First-principles data

| crystal | symmetry | system | functional | largest moment of an atom by PBEsol+U+V [μB] |
|---|---|---|---|---|
| HgCuO2 | P2_1/c, monoclinic | element: Cu | PBEsol+U+V (U and V by linear response) | 0.68 |
| RhMgSr2O6 | I4/m, tetragonal | element: Rh | PBEsol+U+V (U and V by linear response) | 1.18 |